Calculated properties

crystal & symmetry & theory & result \\
\hline
CeCoSb2 & P4/nmm, #129 & r2SCAN & states at the Fermi level per eV per atom of its element (Ce 5d) 0.40; states at the Fermi level per eV per atom of its element (Ce 4f) 2.39; states at the Fermi level per eV per atom of its element (Co 3d) 0.85; states at the Fermi level per eV per atom of its element (Sb 5s) 0.026; states at the Fermi level per eV per atom of its element (Sb 5p) 0.30 \\
Sr2Cu(SeO3)3 & P-1, #2 & r2SCAN & bulk modulus 48 GPa \\
La3RuTe2 & I4/mmm, #139 & r2SCAN+rVV10 & mean Bader basin volume (La) 24.1 Å³; mean Bader basin volume (Ru) 34.2 Å³; mean Bader basin volume (Te) 41.6 Å³ \\
TiPd14In & P4/mmm & r2SCAN & volume 15.2 Å³ per atom \\